First-principles data

Task: estimate the transition-state theory on optB88-vdW//r2SCAN+rVV10 result for the reaction O-H* + Ru(C6H6)(chd) → O-Ru(C6H6)(chd·H)* (Ru(C6H6)(chd) = (benzene)(1,3-cyclohexadiene)ruthenium) at a full inhibitor layer of acetic acid (bound by AcOH + OH* → C2H3O2* + H2O; 0.7 per nm²) on methylated amorphous SiO2 (a model of SiOCH), with 2.8 Si-CH3 and 1.4 OH per nm² (1.45 nm² cell, gas at 10 Pa) (remark: not checked against measurements; a spectator ligand has slipped on or left its metal; from a constrained structure, not a true saddle; one patch of a glass that a learned potential made; the slab may have a lower form; with estimated vibrations).
Answer: k$_B$ T² d ln k/dT for the reaction from the adsorbed state at 250 °C 1.91 eV, log10 k$_{fwd}$ (k$_{fwd}$ in s⁻¹, adsorbed reactant) at 250 °C -6.9, log10(k$_{rev}$/s⁻¹) at 250 °C 6.1 and log10 of the one-way (forward) rate per site in s⁻¹ at 250 °C, with no reverse reaction -14.1

Q: What does r2SCAN with HSE06 band edges give for Pb-site Ag in antiferroelectric PbZrO$_3$ (4h site, 8 O neighbours, average bond length 2.73 Å, reservoirs at the elemental standard states) (remark: not checked against measurements)?
A: The ΔH$_f$ (E$_F$ = E$_{VBM}$ + E$_g$/2) is 1.86 eV and the most stable charge state with the Fermi level at midgap is -1 e.

Q: What does r2SCAN on r2SCAN+rVV10 geometries give for a C atom (bonded to 3 H and Pt; C-Pt 2.10 Å) of intact adsorbed Pt(MeCp)Me3 on bare Si(100) p(2×2) surface with tilted dimers (coverage 0.85 × 10¹⁴ cm⁻²) (remark: partly dissociated, with a bond stretched by over 18%; at best metastable, as a reacted form is lower; a charge-transfer final state, so the main line may lie higher)?
A: The q$_{Bader}$(C) with the core hole (hole charge included) is -1.10 e and the adsorbate Bader electron gain in the core-hole state (overstates charge transfer) is 0.54.

Task: estimate the rev-vdW-DF2 result for the dissociation of adsorbed SiCl$_4$ into adsorbed SiCl$_3$ and Cl on N-covered, Si-terminated tetragonal MoSi$_2$(112) (7.3 N nm⁻²) (cell cross-section 1.24 nm^2) (remark: this method missed its lab check on clean surfaces' barriers; the layer has a lower arrangement that the search missed; the surface itself rearranges; may include a further rebuilding of the surface).
Answer: transition-state energy relative to the gas-phase reactant 0.20 eV and TS energy shift, covered minus clean surface, gas-referenced -0.21 eV

Q: What does r2SCAN-D4/SMD//B3LYP-D4 give for the aqueous cleavage of the Si-Si bond of SiH2(OH)-SiH2OH (a cluster model of silicon) by HF (3 further explicit waters, etchant at 1 mol/L, associative path) (remark: this method missed its lab check)?
A: The Gibbs energy ΔG of the post-reactive complex relative to the reactants at infinite separation (25 °C) is -112.3 kJ mol⁻¹.

Q: What does scalar-relativistic Hartree-Fock give for a two-atom system of uncharged Al and Ir in free space (ΔE = E$_{pair}$ − ΣE_atom, lowest electronic state identified) (remark: not checked against measurements; lacks spin-orbit coupling, which matters here)?
A: The E$_{int}$ at R = 0.9 Å is 183.3 eV, the E$_{int}$ at R = 1 Å is 115.7 eV, the E$_{int}$ at R = 1.1 Å is 73.84 eV, the E$_{int}$ at R = 1.2 Å is 47.07 eV, the E$_{int}$ at R = 1.3 Å is 30.31 eV and the E$_{int}$ at R = 1.4 Å is 19.58 eV.

Q: What does r2SCAN-D4//ωB97X-D3(BJ) give for the gas-phase ligand-exchange reaction MoCl$_5$ + SiH$_2$I$_2$ → MoCl$_4$I + SiH$_2$ClI (remark: not checked against measurements)?
A: The ΔH of reaction at 298 K is -23.0 kJ mol⁻¹.

Task: estimate the r2SCAN result for Cu on Nb's site in NbC (Fm-3m) (rich limits set by the pure elements or spontaneous vacancies, ignoring other compounds) (remark: not checked against measurements).
Answer: solution energy of Cu under Nb-rich conditions, relative to bulk Cu 3.05 eV and solution energy of Cu under C-rich conditions, relative to bulk Cu 2.98 eV

Task: estimate the r2SCAN + Boltzmann transport with a constant mean free path result for LaNi2B2C (I4/mmm) (r2SCAN structure) (remark: this method missed its lab check).
Answer: effective carrier density derived from the magnitude of the averaged Hall coefficient at 295 K 8.38 ×10²² cm⁻³ and Hall mobility per nanometre of carrier mean free path (T = 295 K) 0.602 cm² V⁻¹ s⁻¹

Task: estimate the RPBE result for lithium silver germanide (LiAg$_2$Ge) (#225) (remark: not checked against measurements).
Answer: λ$_{ep}$ 0.500, transport e-ph coupling strength λ$_{tr}$ 0.485 and logarithmic average phonon frequency ω$_{log}$ 8.42 meV

Q: What does r2SCAN+rVV10 give for the reaction Si-O + H2 → Si-H + H-O of one molecule with one Si-O bond in HfSiO$_4$ (amorphous) (at a typical Si–O–Si linkage of 133°, breaking bond 1.62 Å, target Si bonded to 4 O, leaving O to 2 Si) (remark: not checked against measurements; a learned potential made the glass; the search is unsure in glasses with a metal)?
A: The relative energy ΔE of the reactant complex (free gas + empty glass = 0) is -0.08 eV.

Task: estimate the PBEsol result for Tl at the Σ7 (321)[-111] symmetric tilt grain boundary in fcc Au (one solute atom per 0.95 nm²) (remark: only its sign in r2SCAN was checked against measurements).
Answer: Rice-Wang strengthening energy per solute atom (positive = strengthening, negative = embrittling), solute left at its as-cleaved site -0.73 eV

Q: What does ωB97M-V//ωB97X-D3(BJ) give for the gas-phase ion-pair formation e⁻ + MoCl3(OiPr) → MoCl2(OiPr)⁺ + Cl⁻ + e⁻ (remark: not checked against measurements)?
A: The thermochemical threshold at 0 K is 7.60 eV.

Task: estimate the ωB97M-V//r2SCAN+rVV10 result for the reaction O-H* + SiH2(NEt2)2 → O-SiH2(NEt2)* + HNEt2 (first ligand exchange) on monoclinic ZrO$_2$(-111) ALD starting surface with 4.5 bridging hydroxyls (OH) per nm² (periodic surface cell, 1.33 nm²) (remark: r2SCAN+rVV10 missed its lab check on barriers; a higher saddle may lie on the way; the by-product is still bonded).
Answer: reverse reaction barrier relative to the adsorbed product state 0.06 eV

Task: estimate the r2SCAN+rVV10 result for TiO$_2$ in the rutile structure with Al on 2 of the Ti sites and 1 O site left vacant in 8 formula units (lowest-energy configuration found, (100) film under -2% biaxial strain, space group P1) (remark: not checked against measurements).
Answer: energy of the strained cell relative to the stress-free cell 22.7 meV per formula unit and ⟨σ$_∥$⟩ (tension positive) -6.0 GPa

Q: What does r2SCAN+rVV10 give for MoOCl4 adsorbed on Co(0001) (clean surface) (simulation cell cross-section 0.84 nm²) (remark: the adsorbed molecule has a nearly broken bond)?
A: The adsorption energy for molecular (undissociated) adsorption, negative if favourable is -4.36 eV.

Q: What does HSE06 on r2SCAN geometries give for a Zn atom (bonded to 5 O; 3.91 Å from the defect) at interstitial H (charge +1; as a hydroxyl; nearest metals Ga at 2.5 Å, Zn at 2.5 Å, Zn at 2.9 Å, In at 3.1 Å and In at 3.4 Å) in a-InGaZnO$_4$ (low density, 5.24 g/cc) (remark: such values missed their lab check; a learned potential made the glass)?
A: The C_Q (e²qQ/h) of ⁶⁷Zn is 22.6 MHz.

Task: estimate the HSE06 result for Re_Mo with adjacent adsorbed H in monolayer 2H-MoS$_2$ without substrate (remark: a hybrid suits the metal reservoir poorly; a lower bound, as the guest's own compounds aren't counted; not checked against measurements).
Answer: neutral formation energy E$_{form}$ (Mo-rich, hcp Re reference for Re, gas-phase H$_2$ reference for H) 2.64 eV and neutral formation energy E$_{form}$ (S-rich, hcp Re reference for Re, gas-phase H$_2$ reference for H) -0.28 eV

Q: What does optB88-vdW//rev-vdW-DF2 give for the reaction CH3CH* + O* → CH2CH* + OH* on Rh(111) (remark: not checked against measurements)?
A: The surface reaction energy ΔE, each adsorbate in its own cell is 0.24 eV.

Task: estimate the RPBE ΔSCF on r2SCAN+rVV10 geometries result for a Zr atom (bonded to 3 N and 5 C, and to O of the surface) of intact adsorbed ZrCp(NMe2)3 on Ir(111) surface with a 1/4 ML (2×2) oxygen overlayer in fcc hollow sites (coverage 0.98 × 10¹⁴ cm⁻²) (remark: its lab check passed, but had no case like this; its calibration, in a metal, may not carry over; less sure for a transition metal in a compound).
Answer: Zr 3d5/2 core-level binding energy (CLBE, Fermi-level reference, aligned to one measured peak) 180.29 eV

Task: estimate the B2GP-PLYP-D3(BJ)//ωB97X-D3(BJ) result for the gas-phase EI fragmentation ZrHCl + e⁻ → [ZrCl]⁺ + H + 2e⁻ (remark: not checked against measurements).
Answer: thermochemical threshold at 0 K 9.54 eV

Task: estimate the ωB97M-V//ωB97X-D3(BJ) result for an intermediate of the gas-phase ligand exchange Ni(tmeda)Cl2 + AlH3 → NiH(tmeda)Cl + AlH2Cl (triplet, with both the old and the new bonds; tmeda: tetramethylethylenediamine) (remark: not checked against measurements).
Answer: ΔH(298 K) relative to separated reactants -135.3 kJ mol⁻¹

Q: What does scalar-relativistic r2SCAN give for a two-atom system of uncharged S and Ga in free space (state: lowest found, ratio: interaction energy / unscreened nuclear repulsion energy) (remark: not checked against measurements)?
A: The screening function of the repulsive pair potential at 0.2 Å is 0.262, the screening function of the repulsive pair potential at 0.25 Å is 0.204, the screening function of the repulsive pair potential at 0.3 Å is 0.159, the screening function of the repulsive pair potential at 0.35 Å is 0.124, the screening function of the repulsive pair potential at 0.4 Å is 0.0998 and the screening function of the repulsive pair potential at 0.45 Å is 0.0818.

Q: What does ωB97X-D3(BJ) give for gaseous ZrCl4(NMe3)⁺ (doublet, in loosely held pieces, cation of: tetrachloro(trimethylamine)zirconium)?
A: The Hirshfeld atomic charge of Zr is 0.65 e, the least positive chlorine partial atomic charge (Hirshfeld) is -0.15 e, the most positive Hirshfeld charge on a single Cl atom is -0.10 e, the Hirshfeld ρ$_s$(Zr) is 0.00 and the integrated spin density on each Cl atom (Hirshfeld partitioning) is 0.00.

Q: What does r2SCAN+rVV10 give for single Pb atom on freestanding graphene with a H-terminated four-atom hole (one C and its three neighbours), one H on each of 6 rim atoms (at its adsorption site) (remark: this method missed its lab check)?
A: The out-of-plane distance from the centre plane of the sheet is 1.78 Å.

Task: estimate the HSE06 result for a Ge dangling bond (backed by two Ge and one O) with added OH near the interface of HfO2 on Ge(001) (bottom interface Ge(001)/HfO$_2$, no. 2, 0.3 Å on the Ge side) (remark: one site in one model; the site was built around H, so may be tight; a lower structure may be missing; the passivant also bonds to other atoms; includes a wider rearrangement of the stack; not checked against measurements).
Answer: passivation reaction energy (negative if exothermic) exchanging atoms with O2 molecules and H2 molecules (Fermi level at mid-gap of Ge) -3.24 eV and passivation energy with H$_2$O, releasing 1/2 H$_2$ (negative if exothermic, Fermi level at Ge midgap) -0.63 eV

Task: estimate the PBE0-D3(BJ)//ωB97X-D3(BJ) result for the dissociation of WOI into WO and I in the gas phase (remark: not checked against measurements; a ground state's spin is unsure).
Answer: bond dissociation energy (BDE) at 0 K 3.36 eV

Task: estimate the PBEsol ΔSCF on r2SCAN+rVV10 geometries result for an N atom (in C5H16NSi2; bonded to H and 2 Si, and to Ru of the surface) of reacted SiMe3(NHSiMe3) (split into C5H16NSi2 (on Ru) and CH3 (on Ru)) on clean RuAl(110) (coverage 1.00 × 10¹⁴ cm⁻²) (remark: its lab check passed, but had no case like this; other products may be lower).
Answer: N 1s core-level binding energy (CLBE, Fermi-level reference, aligned to one measured peak) 398.10 eV

Q: What does PBEsol give for interstitial N in MgO (Fm-3m) (charge -1) (remark: rough, as an atom is too loosely held to be harmonic)?
A: The on-site IFC of N (softest axis) is 13.0 eV/Å², the intermediate principal value of the onsite force-constant tensor Φ$_{ii}$ of the nitrogen atom is 21.8 eV/Å² and the on-site IFC of N (stiffest axis) is 36.5 eV/Å².

Q: What does transition-state theory on r2SCAN+rVV10 give for the reaction Si-N + H2O → Si-OH + H-N of one molecule with one Si-N bond in hydrogenated amorphous silicon nitride (SiN:H) with 20% H (modelled as Si44N62H26) (at one 1.79 Å bond picked for a low transition state and for a low product, with the attacked Si bonded to 1 H and 3 N, and the leaving N to 1 H and 2 Si at angles of 109° and 136° to the bond) (remark: not checked against measurements; the glass is a bond-switching model; may be several orders of magnitude too high; no tunnelling or back reaction)?
A: The decadic logarithm of the rate coefficient in s⁻¹ for a molecule in the site neighbouring the bond at 25 °C is 2.5.

Q: What does rev-vdW-DF2 give for cyclo[CH$_2$CH$_2$CH$_2$CHCH]* on Al/Sc-terminated Al$_3$Sc(111) (remark: this method missed its lab check)?
A: The adsorption energy, with more negative values meaning stronger binding is -0.85 eV and the E$_f$ (vs. CH$_4$(g), H$_2$(g)) is 3.95 eV.

Task: estimate the r2SCAN ΔSCF result for a Ti atom (bonded to 6 N at 2.07 to 2.17 Å; bonded to the added N; in the electrode's outer plane) at interstitial N (2.1 Å into the monoclinic HfO2(010) from the electrode's outer plane) in a stack of TiN(001)/m-HfO$_2$(010)/TiN(001) stack (remark: atoms' shifts narrowly missed their lab check; one small model of the interface; the stack has a lower, rebuilt form; includes a wider rearrangement of the stack; atoms move off their sites).
Answer: Ti 2p3/2 core-electron binding energy (CEBE) from the Fermi level, with one-line calibration to experiment 455.36 eV and Ti 2p core-level shift relative to the mean binding energy inside the defect-free electrode 0.27 eV